Relaxed structures from a DFT study of interstitial O near the interface of amorphous HfO2 on amorphous InGaZnO4

They can include metastable forms and reference structures, such as a clean host or a free molecule. Learned potentials proposed many of the starting structures, and made any amorphous part.

A periodic cell (Ga20Hf40In20O161Zn20), relaxed in r2SCAN:
261
Lattice="11 0 0 0 11 0 0 0 26.3517" pbc="T T T"
O 7.856 1.037 0.054
O 6.043 8.403 0.112
In 1.718 9.32 0.23
O 4.382 5.706 0.441
O 5.171 0.093 0.461
Ga 0.884 4.349 0.718
O 3.429 8.268 0.67
In 9.506 2.187 0.867
O 10.393 5.616 0.91
Zn 5.228 2.029 0.982
O 0.208 7.981 1.122
O 7.625 9.783 1.541
Zn 6.981 7.518 1.597
O 7.185 5.447 1.679
In 4.834 9.575 1.812
In 1.884 1.059 1.899
In 9.698 9.581 1.854
O 0.745 10.312 1.851
O 0.776 2.866 1.995
O 1.847 5.38 1.996
Zn 7.258 0.609 2.053
O 3.665 2.168 2.196
Ga 8.993 5.533 2.247
In 3.634 6.612 2.195
O 6.624 2.446 2.329
O 8.791 7.477 2.306
Ga 0.649 6.785 2.472
O 9.246 0.897 2.644
O 9.232 3.687 2.637
O 5.351 7.762 2.784
O 3.204 10.461 2.828
Zn 2.955 3.787 2.902
Zn 6.17 4.23 2.855
O 1.982 7.84 3.141
O 5.847 10.878 3.392
O 4.51 4.908 3.473
Ga 1.62 9.634 3.575
Zn 4.229 0.953 3.709
O 10.462 5.954 3.656
Zn 8.147 2.463 3.808
In 0.111 3.871 3.787
O 10.328 9.326 3.927
O 1.236 0.644 4.091
O 7.654 6.008 4.481
In 9.122 7.631 4.513
In 10.205 0.414 4.589
O 2.004 4 4.596
In 5.777 7.186 4.742
Ga 6.842 10.386 4.827
O 6.792 3.26 5.017
O 3.665 6.833 4.984
O 7.279 8.656 4.997
O 8.185 0.665 5.225
O 10.217 2.658 5.191
O 3.754 1.752 5.396
O 2.085 9.473 5.438
In 3.642 4.815 5.569
Ga 7.278 4.823 5.832
Zn 5.459 2.165 6.046
In 2.028 0.658 6.085
Ga 3 8.044 6.143
O 5.992 0.098 6.323
O 5.647 5.592 6.308
O 9.914 7.575 6.466
O 10.982 10.787 6.505
O 4.759 8.487 6.737
Zn 0.386 8.851 6.769
Ga 10.637 3.121 6.931
Ga 7.765 0.972 7.072
O 8.378 4.909 7.297
O 0.109 4.842 7.353
O 1.821 7.517 7.437
Ga 4.889 10.165 7.471
O 1.004 1.98 7.62
O 3.26 4.538 7.606
Ga 9.771 6.139 7.567
O 6.481 2.242 7.701
O 9.214 2.164 7.713
Zn 5.577 6.96 7.707
O 3.167 10.79 7.722
Zn 1.73 5.687 8.107
O 8.502 10.64 8.123
In 10.438 0.478 8.456
O 7.237 7.243 8.65
In 7.82 3.488 8.846
O 0.613 9.648 8.88
O 5.788 10.417 9.03
Zn 2.077 2.365 9.129
In 7.58 9.165 9.198
Ga 4.194 4.575 9.273
O 4.552 6.475 9.267
O 10.319 6.793 9.279
Ga 2.407 10.071 9.265
Zn 5.571 1.41 9.434
O 3.966 2.706 9.558
O 9.428 4.054 10
O 6.136 4.489 9.957
O 3.652 8.958 10.016
O 2.424 5.471 10.115
Ga 10.917 8.414 10.081
O 2.15 0.542 10.312
O 7.28 1.953 10.278
O 10.143 1.005 10.49
In 6.362 6.611 10.548
Ga 3.183 7.192 10.548
O 9.263 9.097 10.606
Ga 9.719 5.713 10.682
O 1.344 2.924 10.88
O 6.523 8.78 11.05
O 1.408 7.935 11.077
Ga 4.966 9.855 11.105
In 8.296 0.451 11.311
O 5.085 0.689 11.267
O 8.23 6.342 11.529
In 3.425 1.866 11.58
In 10.318 2.958 11.636
Zn 6.673 3.413 11.582
Zn 0.758 0.375 11.657
Ga 1.79 4.547 11.703
O 10.991 5.162 11.89
O 4.576 6.758 11.883
O 3.566 3.949 12.065
O 8.362 3.08 12.539
In 8.616 8.332 12.562
O 0.196 9.825 12.595
O 4.316 9.448 12.798
O 7.817 1.789 12.939
Ga 4.478 5.248 12.916
Ga 1.053 8.234 12.985
O 10.826 1.511 13.113
O 8.151 10.367 13.061
O 6.142 4.452 13.164
O 2.616 0.976 13.27
O 2.043 6.608 13.399
O 10.398 7.392 13.372
Zn 5.526 8.197 13.499
O 1.285 3.907 13.563
Zn 7.797 5.617 13.679
O 7.193 7.445 13.739
Zn 10.184 10.732 13.936
O 9.428 4.649 14.135
Zn 3.28 10.291 14.144
Hf 0.171 5.627 14.16
Hf 1.382 2.108 14.425
O 4.24 5.466 14.739
O 1.855 8.797 14.706
Hf 7.386 0.878 14.79
O 5.637 2.192 15.132
Hf 2.972 7.074 15.264
O 4.706 8.146 15.312
Hf 5.652 4.183 15.424
O 0.641 0.281 15.5
O 8.96 10.824 15.479
O 7.303 5.161 15.725
O 8.407 2.313 15.765
O 2.854 2.549 15.836
O 6.035 10.75 15.786
O 0.081 2.787 15.899
O 1.646 5.602 15.85
O 10.219 6.032 16.012
O 3.307 10.679 16.043
Hf 9.196 4.264 16.188
Hf 10.018 1.145 16.603
Hf 4.464 1.218 16.553
Hf 1.305 9.715 16.7
Hf 5.807 8.954 16.803
O 7.51 8.014 16.919
O 2.402 7.827 17.125
O 10.818 8.259 17.157
O 5.331 4.233 17.351
Hf 1.755 3.329 17.461
Hf 0.612 6.4 17.476
O 10.885 4.292 17.669
O 5.068 7.349 17.926
O 10.47 10.588 17.85
O 5.824 1.427 18.044
O 8.298 4.591 17.99
Hf 6.757 6.05 18.147
Hf 9.035 8.731 18.132
O 9.315 1.96 18.321
O 3.446 2.242 18.267
O 2.242 10.233 18.345
O 5.077 9.876 18.537
O 1.009 1.923 18.607
O 2.117 5.103 18.573
O 7.944 10.369 18.576
Hf 3.524 8.459 19.015
Hf 5.192 3.178 19.156
O 8.111 7.154 19.19
Hf 9.809 3.769 19.312
O 10.584 6.084 19.334
Hf 6.287 0.216 19.748
Hf 9.642 0.405 19.65
Hf 2.526 0.809 19.678
O 5.846 5.242 19.707
O 1.648 7.731 19.679
O 9.964 8.872 19.985
O 6.823 2.465 20.158
O 4.532 1.242 20.374
Hf 1.381 5.72 20.384
O 0.49 0.143 20.612
O 8.636 4.768 20.576
O 2.964 9.889 20.614
O 0.423 3.992 20.728
O 4.25 7.564 20.663
O 9.664 2.186 20.78
O 4.138 3.807 20.79
O 8.083 0.149 20.932
Hf 9.254 6.693 20.912
Hf 0.784 9.089 21.034
O 2.246 1.968 21.376
O 5.96 9.898 21.449
Hf 4.67 5.691 21.588
Hf 7.509 3.51 21.721
O 0.161 7.001 21.758
Hf 0.359 2.21 21.876
O 7.876 7.814 21.852
O 2.544 5.907 21.997
Hf 4.101 2.307 22.313
O 6.511 5.182 22.292
Hf 4.163 9.198 22.253
Hf 7.878 9.761 22.398
O 2.064 8.666 22.608
O 10.051 9.534 22.573
O 4.004 0.2 22.835
O 6.135 2.39 22.867
O 8.967 5.671 22.887
O 5.078 7.371 23.096
O 4.147 4.269 23.211
O 8.674 2.907 23.267
O 0.601 0.796 23.458
O 0.381 3.38 23.52
Hf 1.522 6.941 23.454
Hf 7.246 6.71 23.558
O 8.499 0.107 24.013
O 7.252 8.741 24.126
O 3.241 2.101 24.287
Hf 9.683 4.412 24.345
Hf 10.383 10.407 24.369
O 3.942 9.25 24.512
O 6.104 0.283 24.555
Hf 7.278 1.984 24.577
O 0.091 6.008 24.619
O 2.949 6.323 24.708
Hf 4.106 0.227 24.859
O 5.885 5.822 24.883
O 0.597 8.621 24.887
Hf 1.188 2.059 25.004
Hf 4.006 4.341 25.175
O 8.473 6.326 25.291
Hf 4.575 7.407 25.313
O 8.25 3.574 25.641
O 5.569 3.044 25.704
Hf 7.261 10.015 25.787
O 10.768 0.816 25.919
O 10.751 3.359 25.93
Hf 10.146 7.267 25.877
O 9.29 9.248 25.913
O 2.267 3.678 26.013
O 2.366 0.383 26.112
Zn 6.893 4.853 26.227

A periodic cell (Ga20Hf40In20O161Zn20, charge +1, net moment 1 μB), relaxed in r2SCAN:
261
Lattice="11 0 0 0 11 0 0 0 26.3517" pbc="T T T"
O 7.847 1.015 0.094
O 6.065 8.399 0.118
In 1.729 9.319 0.214
O 4.375 5.72 0.443
O 5.188 0.099 0.46
Ga 0.888 4.361 0.721
O 3.443 8.279 0.675
In 9.517 2.207 0.882
O 10.384 5.615 0.904
Zn 5.233 2.047 0.984
O 0.221 7.986 1.118
Zn 6.987 7.5 1.597
O 7.605 9.81 1.57
O 7.192 5.437 1.702
In 4.84 9.584 1.812
In 9.73 9.617 1.841
In 1.902 1.074 1.907
O 0.792 10.312 1.85
Zn 7.264 0.634 2.036
O 0.779 2.877 1.995
O 1.854 5.396 1.99
O 3.685 2.183 2.191
In 3.655 6.62 2.218
O 6.674 2.448 2.317
Ga 9.007 5.542 2.261
O 8.796 7.507 2.261
Ga 0.674 6.807 2.473
O 9.263 0.849 2.603
O 9.243 3.687 2.656
O 5.378 7.783 2.778
Zn 2.971 3.801 2.895
Zn 6.22 4.221 2.941
O 3.25 10.485 2.853
O 2.008 7.857 3.14
O 5.902 10.938 3.367
O 4.529 4.91 3.464
O 10.463 5.982 3.635
Ga 1.66 9.65 3.578
Zn 4.261 0.987 3.72
In 0.137 3.896 3.796
Zn 8.21 2.489 3.894
O 10.349 9.343 3.908
O 1.262 0.67 4.077
O 7.687 6.053 4.463
In 9.153 7.665 4.514
In 10.238 0.42 4.591
O 2.028 4.039 4.582
In 5.816 7.257 4.752
Ga 6.881 10.45 4.83
O 6.781 3.334 4.999
O 3.709 6.881 4.959
O 7.323 8.72 4.961
O 8.214 0.747 5.201
O 10.215 2.677 5.177
O 3.789 1.801 5.39
O 2.122 9.504 5.434
In 3.679 4.863 5.547
Ga 7.31 4.885 5.839
In 2.065 0.687 6.077
Zn 5.475 2.214 6.102
Ga 3.056 8.085 6.142
O 6.031 0.168 6.31
O 5.69 5.67 6.301
O 9.97 7.596 6.447
O 0.024 10.813 6.488
O 4.815 8.566 6.701
Zn 0.435 8.872 6.764
Ga 10.65 3.139 6.93
Ga 7.811 1.024 7.084
O 0.174 4.858 7.272
O 8.436 4.931 7.276
O 1.877 7.526 7.416
Ga 9.839 6.149 7.541
Ga 4.958 10.228 7.493
O 1.034 2.001 7.595
O 3.324 4.541 7.57
O 9.241 2.198 7.732
O 6.53 2.28 7.744
Zn 5.661 7.06 7.69
O 3.23 10.858 7.713
O 8.563 10.642 8.037
Zn 1.782 5.692 8.077
In 10.469 0.486 8.453
O 7.314 7.317 8.622
O 0.678 9.653 8.832
In 7.833 3.586 8.894
Zn 2.198 2.42 9.02
O 5.892 10.494 9.025
Ga 4.314 4.634 9.205
O 4.593 6.574 9.212
O 10.425 6.742 9.247
In 7.672 9.23 9.223
Ga 2.451 10.131 9.244
Zn 5.665 1.52 9.501
O 4.025 2.772 9.557
O 9.551 4.07 9.93
O 6.163 4.587 9.855
Ga 0.011 8.371 10.006
O 3.708 9.02 9.971
O 2.525 5.508 10.051
O 2.117 0.578 10.292
O 7.371 2.166 10.435
O 10.129 1.003 10.482
In 6.414 6.638 10.497
Ga 3.261 7.243 10.487
O 9.38 9.044 10.53
Ga 9.755 5.714 10.68
O 1.45 2.985 10.785
O 1.491 7.936 11.05
O 6.563 8.811 11.045
Ga 5.011 9.896 11.07
O 5.045 0.723 11.195
In 8.288 0.645 11.521
In 10.484 2.936 11.502
O 8.271 6.394 11.489
Zn 0.736 0.294 11.627
In 3.404 1.899 11.559
Ga 1.871 4.615 11.592
O 0.113 5.234 11.832
O 4.619 6.779 11.87
Zn 6.931 3.273 12.041
O 3.543 3.964 12.156
In 8.695 8.325 12.457
O 0.244 9.784 12.615
O 8.892 3.756 12.682
O 4.319 9.496 12.764
Ga 4.5 5.279 12.914
Ga 1.076 8.187 12.945
O 7.156 1.626 13.036
O 8.329 10.307 13.033
O 10.731 1.453 13.058
O 2.562 0.979 13.237
O 6.183 4.55 13.258
O 10.424 7.334 13.331
O 2.056 6.536 13.386
O 1.15 3.791 13.526
Zn 5.532 8.265 13.464
O 9.238 4.556 13.832
O 7.241 7.639 13.765
Zn 7.669 5.84 13.874
Zn 10.129 10.646 13.936
Hf 0.245 5.563 14.04
Zn 3.232 10.289 14.096
Hf 1.274 2.012 14.409
O 1.851 8.733 14.681
Hf 7.215 0.867 14.823
O 4.208 5.435 14.756
O 5.482 2.195 15.246
Hf 2.959 7.062 15.276
O 4.7 8.105 15.296
O 0.52 0.196 15.461
Hf 5.604 4.168 15.46
O 8.813 10.783 15.495
O 7.299 5.139 15.75
O 8.296 2.309 15.753
O 1.582 5.585 15.787
O 10.108 5.817 15.768
O 5.852 10.713 15.791
O 2.715 2.463 15.859
O 10.957 2.703 15.902
O 3.158 10.639 16.008
Hf 9.106 4.135 16.271
Hf 9.901 1.047 16.578
Hf 4.345 1.15 16.596
Hf 1.271 9.671 16.685
Hf 5.777 8.916 16.801
O 7.466 7.95 16.939
O 2.336 7.79 17.126
O 10.716 8.156 17.073
O 5.332 4.289 17.393
Hf 0.502 6.314 17.377
Hf 1.676 3.267 17.467
O 10.808 4.269 17.642
O 10.447 10.526 17.838
O 5.02 7.333 17.935
O 5.768 1.42 18.05
O 8.263 4.536 18.024
Hf 8.996 8.698 18.135
Hf 6.704 6.039 18.168
O 9.277 1.923 18.308
O 3.389 2.235 18.28
O 2.199 10.23 18.336
O 2.036 5.094 18.509
O 5.027 9.874 18.517
O 7.904 10.343 18.556
O 0.945 1.93 18.684
Hf 3.485 8.456 19.023
Hf 5.157 3.165 19.163
O 8.086 7.127 19.205
Hf 9.8 3.719 19.342
O 10.555 6.08 19.305
Hf 9.635 0.368 19.648
Hf 6.259 0.208 19.737
Hf 2.49 0.787 19.707
O 5.821 5.247 19.747
O 1.629 7.742 19.704
O 9.939 8.882 19.979
O 6.787 2.459 20.167
Hf 1.353 5.73 20.341
O 4.501 1.233 20.379
O 0.477 0.123 20.625
O 8.63 4.737 20.585
O 2.943 9.886 20.62
O 0.4 3.994 20.729
O 4.228 7.567 20.669
O 9.655 2.151 20.779
O 4.107 3.8 20.792
O 8.064 0.134 20.914
Hf 9.232 6.671 20.915
Hf 0.757 9.077 21.052
O 2.224 1.961 21.396
O 5.942 9.893 21.447
Hf 4.645 5.691 21.595
Hf 7.472 3.514 21.728
O 0.134 6.995 21.747
Hf 0.341 2.209 21.887
O 7.867 7.811 21.855
O 2.512 5.891 21.972
Hf 4.078 2.305 22.316
O 6.49 5.182 22.304
Hf 4.15 9.191 22.258
Hf 7.866 9.757 22.392
O 2.05 8.65 22.618
O 10.028 9.54 22.581
O 3.987 0.195 22.839
O 6.116 2.388 22.885
O 8.949 5.667 22.89
O 5.067 7.369 23.101
O 4.131 4.271 23.213
O 8.649 2.914 23.268
Hf 1.51 6.915 23.439
O 0.585 0.798 23.468
O 0.364 3.383 23.524
Hf 7.233 6.707 23.562
O 8.482 0.112 24.032
O 7.244 8.742 24.125
O 3.232 2.103 24.288
Hf 9.672 4.413 24.354
Hf 10.373 10.41 24.381
O 3.937 9.251 24.524
O 6.095 0.284 24.552
Hf 7.26 1.988 24.576
O 0.074 6.014 24.621
O 2.944 6.324 24.701
Hf 4.095 0.231 24.859
O 5.879 5.817 24.893
O 0.572 8.633 24.893
Hf 1.182 2.062 25.012
Hf 4.004 4.346 25.177
O 8.46 6.316 25.298
Hf 4.564 7.403 25.323
O 5.571 3.045 25.703
O 8.249 3.552 25.661
Hf 7.243 10.015 25.771
O 10.757 0.82 25.93
O 10.753 3.367 25.933
Hf 10.133 7.267 25.891
O 9.271 9.258 25.944
O 2.267 3.683 26.014
O 2.365 0.394 26.113
Zn 6.899 4.854 26.24

A periodic cell (Ga20Hf40In20O161Zn20, charge -1, net moment 1 μB), relaxed in r2SCAN:
261
Lattice="11 0 0 0 11 0 0 0 26.3517" pbc="T T T"
O 7.99 1.044 0.068
O 6.144 8.373 0.104
In 1.813 9.286 0.253
O 4.447 5.694 0.447
O 5.286 0.05 0.464
Ga 0.926 4.315 0.713
O 3.525 8.239 0.685
O 10.425 5.551 0.829
In 9.66 2.098 0.942
Zn 5.325 1.994 1.012
O 0.288 7.921 1.129
O 7.708 9.764 1.535
Zn 7.049 7.448 1.585
O 7.254 5.383 1.695
In 4.935 9.537 1.829
In 1.953 1.012 1.906
In 9.77 9.528 1.877
O 0.817 10.262 1.851
O 0.809 2.81 1.974
O 1.906 5.347 1.976
Zn 7.361 0.578 2.088
O 3.726 2.116 2.177
Ga 9.076 5.471 2.197
In 3.728 6.56 2.252
O 8.857 7.42 2.289
O 6.712 2.382 2.369
Ga 0.741 6.753 2.494
O 9.3 3.624 2.632
O 9.352 0.8 2.671
O 5.455 7.718 2.784
O 3.279 10.421 2.814
Zn 3.021 3.737 2.872
Zn 6.304 4.163 2.958
O 2.062 7.818 3.139
O 4.585 4.803 3.444
O 5.917 10.829 3.39
O 10.525 5.892 3.613
Ga 1.694 9.611 3.583
Zn 4.302 0.91 3.708
In 0.162 3.807 3.806
Zn 8.26 2.416 3.906
O 10.402 9.248 3.936
O 1.293 0.603 4.089
O 2.058 3.969 4.55
O 7.717 5.938 4.548
In 9.179 7.553 4.504
In 10.265 0.326 4.633
O 3.761 6.757 4.844
In 5.869 7.16 4.772
Ga 6.906 10.35 4.84
O 6.83 3.242 5.017
O 7.367 8.624 4.965
O 8.232 0.637 5.245
O 10.194 2.597 5.173
O 3.808 1.736 5.366
O 2.157 9.426 5.421
In 3.716 4.75 5.535
Ga 7.304 4.767 5.919
Zn 5.513 2.092 6.049
Ga 3.037 7.933 6.018
In 2.089 0.636 6.105
O 6.007 0.029 6.301
O 5.673 5.563 6.315
O 9.921 7.465 6.456
O 0.061 10.735 6.514
O 4.788 8.388 6.662
Zn 0.435 8.723 6.739
Ga 10.646 2.982 6.946
Ga 7.832 0.908 7.13
O 1.841 7.249 7.187
O 0.088 4.719 7.312
O 8.341 4.811 7.43
Ga 4.921 10.057 7.435
O 1.115 1.995 7.54
Ga 9.773 6.019 7.54
O 3.345 4.442 7.551
O 6.501 2.159 7.705
Zn 5.536 6.901 7.747
O 3.221 10.723 7.708
O 9.235 2.1 7.798
Zn 1.757 5.503 8.015
O 8.576 10.506 8.053
In 10.55 0.298 8.526
O 7.182 7.188 8.688
O 0.665 9.274 8.676
In 7.757 3.373 9.005
O 5.845 10.297 8.979
Zn 2.093 2.224 9.202
In 7.621 9.107 9.222
Ga 2.395 10.007 9.243
Zn 5.336 1.296 9.345
Ga 4.207 4.504 9.266
O 4.492 6.377 9.279
O 10.296 6.562 9.265
O 3.927 2.722 9.643
O 1.42 0.412 9.829
O 3.555 8.76 9.902
Ga 10.938 8.211 9.974
O 6.088 4.424 10.09
O 2.335 5.33 10.088
O 6.937 1.864 10.302
O 9.962 0.991 10.393
O 9.107 3.903 10.502
O 9.331 8.914 10.508
O 4.061 0.336 10.566
In 6.291 6.535 10.569
Ga 3.075 7.051 10.563
Ga 9.601 5.644 10.71
O 1.469 2.629 11.04
O 6.424 8.719 11.047
Ga 4.825 9.723 10.962
O 1.359 7.885 11.105
In 8.22 0.688 11.341
Zn 0.595 0.775 11.534
O 8.166 6.394 11.569
Ga 1.648 4.355 11.653
In 3.649 1.9 11.893
Zn 6.479 3.168 11.851
O 10.976 5.24 11.881
O 4.486 6.749 11.907
O 3.395 3.998 12.286
In 8.575 8.367 12.438
In 9.762 3.352 12.514
O 0.256 10.073 12.556
O 4.247 9.574 12.742
O 5.54 1.625 12.82
O 8.027 2.22 12.837
O 8.131 10.371 12.856
O 10.669 1.556 13.04
Ga 4.409 5.285 13.019
Ga 1.005 8.415 12.95
O 6.128 4.568 13.267
O 2.424 1.094 13.381
O 1.977 6.729 13.426
O 10.365 7.563 13.372
Zn 5.503 8.364 13.404
O 0.926 3.901 13.64
Zn 7.593 5.867 13.776
O 7.174 7.699 13.801
Zn 9.881 10.836 13.762
O 9.235 4.809 13.952
Hf 0.17 5.794 14.13
Zn 3.175 10.41 14.1
Hf 6.782 1.335 14.433
Hf 1.149 2.107 14.566
O 1.811 8.909 14.695
O 4.236 5.533 14.845
O 8.515 0.343 15.192
Hf 2.968 7.185 15.221
O 4.7 8.258 15.248
O 5.061 2.259 15.406
O 7.468 2.984 15.433
O 0.389 0.308 15.507
Hf 5.704 4.197 15.536
O 10.276 2.699 15.567
O 5.925 10.847 15.691
O 1.589 5.787 15.758
O 7.188 5.535 15.92
O 2.269 2.745 16.039
O 10.145 5.993 15.951
O 3.085 10.803 16.02
Hf 9.01 4.31 16.089
Hf 9.729 1.024 16.521
Hf 5.877 9.002 16.67
Hf 1.299 9.795 16.695
Hf 4.545 0.946 16.826
O 7.621 8.171 16.887
O 2.432 7.923 17.119
O 10.816 8.25 17.136
Hf 0.602 6.399 17.404
O 0.026 4.195 17.549
O 5.365 4.352 17.464
Hf 1.9 3.381 17.826
O 10.465 10.588 17.817
O 5.177 7.483 17.918
O 8.363 4.574 17.974
O 6.031 1.516 18.147
Hf 6.775 6.095 18.073
Hf 9.084 8.758 18.165
O 4.972 10.098 18.227
O 9.302 1.979 18.258
O 3.557 2.182 18.353
O 2.217 10.303 18.383
O 2.208 5.292 18.572
O 8.024 10.445 18.624
O 1.042 1.976 18.916
Hf 3.553 8.547 18.969
Hf 5.34 3.236 19.214
Hf 9.899 3.778 19.22
O 8.165 7.165 19.154
O 10.637 6.068 19.265
Hf 9.77 0.476 19.642
O 5.922 5.299 19.727
O 1.699 7.826 19.708
Hf 6.474 0.367 19.842
Hf 2.622 0.8 19.79
O 10.006 8.856 20.023
O 6.949 2.521 20.272
O 4.668 1.277 20.447
Hf 1.439 5.829 20.388
O 8.72 4.774 20.495
O 4.323 7.614 20.616
O 3.132 9.928 20.603
O 0.561 0.126 20.675
O 9.775 2.255 20.726
O 0.541 4.059 20.697
O 4.198 3.829 20.789
Hf 9.303 6.678 20.85
O 8.252 0.207 20.988
Hf 0.795 9.104 21.085
O 6.1 9.913 21.415
O 2.356 1.966 21.475
Hf 4.751 5.733 21.549
Hf 7.699 3.601 21.808
O 0.199 6.995 21.753
Hf 0.454 2.294 21.869
O 7.989 7.786 21.875
O 2.627 5.947 21.985
Hf 4.279 9.203 22.239
Hf 4.231 2.339 22.348
O 6.562 5.203 22.288
Hf 8.001 9.743 22.4
O 2.156 8.681 22.592
O 10.155 9.498 22.603
O 8.969 5.506 22.843
O 4.135 0.201 22.851
O 6.279 2.456 22.92
O 5.162 7.373 23.068
O 4.22 4.282 23.216
O 8.878 2.819 23.272
O 0.648 0.823 23.454
O 0.522 3.417 23.526
Hf 1.615 6.955 23.458
Hf 7.308 6.696 23.567
O 8.6 0.083 24.025
O 7.317 8.756 24.108
O 3.354 2.1 24.318
Hf 9.768 4.407 24.371
Hf 10.483 10.405 24.397
O 4.043 9.239 24.514
O 6.21 0.304 24.576
Hf 7.434 1.965 24.574
O 0.161 6.017 24.576
O 3.018 6.327 24.712
Hf 4.212 0.213 24.876
O 5.956 5.827 24.895
O 0.701 8.615 24.895
Hf 1.283 2.036 24.997
Hf 4.06 4.328 25.181
O 8.57 6.372 25.225
Hf 4.651 7.398 25.336
O 8.264 3.632 25.56
O 5.62 3.064 25.768
Hf 7.345 10.008 25.796
O 10.902 0.759 25.945
O 10.797 3.282 25.921
Hf 10.232 7.263 25.861
O 9.38 9.235 25.913
O 2.311 3.679 26.003
O 2.468 0.352 26.111
Zn 6.845 4.762 26.273
